| formula | symmetry | case | measured | theory | remark | result |
|---|---|---|---|---|---|---|
| tetragonal Mo₂N | I4₁/amd | (001) in-plane biaxial strain of -1% | - | PBEsol | - | density of states N(E) averaged over approximately EF ± 0.2 eV 0.665 states/eV per atom; total energy per atom referenced to zero strain 4.419 meV atom⁻¹; average in-plane stress (tensile positive) -6.058 GPa |
| AlW2Mo3 | Pm | +2% biaxial strain in the (100) plane, other dimensions held | - | LDA | - | density of states N(E) averaged over approximately EF ± 0.2 eV 0.588 states/eV per atom |
| orthorhombic MnCoAs | Pmm2 | - | - | PBEsol | - | density of states N(E) averaged over approximately EF ± 0.2 eV 0.637 states/eV per atom; degree of spin polarisation around EF -48.22 %; highest spin magnetic moment among all atomic sites 2.698 μB |
| CaCu5-type YCo₅ | - | +2.25% equibiaxial strain in (0001), other strain components zero | unstrained YCo5 (CaCu5 type, P6/mmm): ordered moment 1.72 μB (for Co, 3g site, neutron diffraction) | PBE | - | density of states N(E) averaged over approximately EF ± 0.2 eV 1.567 states/eV per atom; degree of spin polarisation around EF -79.77 %; highest spin magnetic moment among all atomic sites 1.573 μB |
| orthorhombic Zr₂TaMoSi₄ | Pmm2 | cell parameters taken from Ti₂TaMoSi₄ | - | AM05 | - | density of states N(E) averaged over approximately EF ± 0.2 eV 0.423 states/eV per atom |
| tetragonal Ba₂SnPbO₆ | P4/mmm | (100) in-plane biaxial strain of -3% | - | PBE+D3(BJ) | doubtful | density of states N(E) averaged over approximately EF ± 0.2 eV 0.013 states/eV per atom |
| tetragonal PbC₃ | P-4m2 | cell parameters taken from SnC₃ | - | PBE | - | density of states N(E) averaged over approximately EF ± 0.2 eV 0.037 states/eV per atom; modulus of rigidity (Hill average) 104.6 GPa; Young's modulus (Voigt–Reuss–Hill average) 273.1 GPa; elastic stiffness c11 384.5 GPa; elastic stiffness c12 112.6 GPa; elastic stiffness c13 167.8 GPa |
| Ge2P2Te | - | sheet, +2.4% biaxial strain in its plane | - | PW91 | - | density of states N(E) averaged over approximately EF ± 0.2 eV 0.418 states/eV per atom; total energy per atom referenced to zero strain 12.61 meV atom⁻¹; average in-plane stress (tensile positive) 3.431 N/m |
| 1T-PtSe₂ | - | uniaxial strain ε = +2.4% along [1-100] | - | vdW-DF-cx | - | density of states N(E) averaged over approximately EF ± 0.2 eV 0.245 states/eV per atom |
| Ni | Im-3m | - | - | r2SCAN | - | density of states N(E) averaged over approximately EF ± 0.2 eV 1.675 states/eV per atom; average band velocity magnitude at EF 3.197 10⁵ m/s |
| hexagonal VHI | P6₃/mmc | pressure: 4 GPa | - | AM05 | - | density of states N(E) averaged over approximately EF ± 0.2 eV 1.108 states/eV per atom; degree of spin polarisation around EF 100 %; highest spin magnetic moment among all atomic sites 2.699 μB |
| trigonal CuInO₂ | P3m1 | - | - | LDA | - | density of states N(E) averaged over approximately EF ± 0.2 eV 0.399 states/eV per atom; average band velocity magnitude at EF 1.968 10⁵ m/s |
| tetragonal K₂TaBiO₆ | P4mm | cell parameters taken from K₂TaNbO₆ | - | PBE | doubtful | density of states N(E) averaged over approximately EF ± 0.2 eV 0.110 states/eV per atom |
| trigonal NbMoN₂ | P-3m1 | - | - | PW91 | - | density of states N(E) averaged over approximately EF ± 0.2 eV 0.387 states/eV per atom; average band velocity magnitude at EF 6.107 10⁵ m/s |
| orthorhombic HfTiGe₂ | Cmmm | uniaxial strain ε = +3% along [010] | - | PBEsol | - | density of states N(E) averaged over approximately EF ± 0.2 eV 0.515 states/eV per atom |
| orthorhombic CoB | Pnma | uniaxial strain ∥ [010]: +2.4%, transverse dimensions constant | - | rSCAN | doubtful | density of states N(E) averaged over approximately EF ± 0.2 eV 0.188 states/eV per atom |
| tetragonal TaNbCN | P4/mmm | uniaxial strain ε = +4.5% along [001] | - | SCAN | - | density of states N(E) averaged over approximately EF ± 0.2 eV 0.381 states/eV per atom; average band velocity magnitude at EF 8.406 10⁵ m/s; total energy per atom referenced to zero strain 36.40 meV atom⁻¹; uniaxial stress σ (positive in tension) 22.54 GPa |
| cubic HfMo | Pm-3m | cell parameters taken from TiMo | - | PBEsol | - | density of states N(E) averaged over approximately EF ± 0.2 eV 1.360 states/eV per atom; average band velocity magnitude at EF 5.342 10⁵ m/s |
| PtCoSi2 | Pmc21 | - | - | PBEsol | - | density of states N(E) averaged over approximately EF ± 0.2 eV 0.228 states/eV per atom |
| Co5Pt2Cu | P3m1 | - | - | PBEsol | - | density of states N(E) averaged over approximately EF ± 0.2 eV 0.880 states/eV per atom; degree of spin polarisation around EF -61.06 %; highest spin magnetic moment among all atomic sites 1.849 μB |
| cubic WC | Fm-3m | (110) in-plane biaxial strain of -1% | - | PBE | - | density of states N(E) averaged over approximately EF ± 0.2 eV 0.518 states/eV per atom; total energy per atom referenced to zero strain 4.096 meV atom⁻¹; average in-plane stress (tensile positive) -6.583 GPa |
| cubic YFe₂ | Fd-3m | cell parameters taken from ZrFe₂ | unstrained YFe2 (cubic, Fd-3m): ordered moment 1.77 μB (for Fe, from net magnetization and neutron Y moment) | PBE | - | density of states N(E) averaged over approximately EF ± 0.2 eV 0.769 states/eV per atom; degree of spin polarisation around EF 1.90 %; highest spin magnetic moment among all atomic sites 1.551 μB |
| hexagonal HfNbN₂ | P-6m2 | pressure: 5 GPa | - | LDA | - | density of states N(E) averaged over approximately EF ± 0.2 eV 0.328 states/eV per atom; average band velocity magnitude at EF 4.802 10⁵ m/s |
| CoPt2Ni | Cmmm | - | - | PBEsol | - | density of states N(E) averaged over approximately EF ± 0.2 eV 1.213 states/eV per atom; average band velocity magnitude at EF 3.077 10⁵ m/s; degree of spin polarisation around EF -61.57 %; highest spin magnetic moment among all atomic sites 1.972 μB |